WMo2VTe8 (P-6m2), Nb substituting for W, 1 in 4 by rVV10 => ΔE_sub -1.2 eV
BaIrO5 (No. 2) by r2SCAN => heat of formation -1.3 eV/atom